Formula & Symmetry & Theory & Remark & Energy of mixing from Sc2AlN3 and Y2AlN3 in the C2/m structure [meV/atom] \\
\hline
YSc$_{3}$Al$_{2}$N$_{6}$ & Cm, no. 8 & r2SCAN+D3(BJ) & doubtful: it includes the strain energy of another functional's geometry & 31.42 \\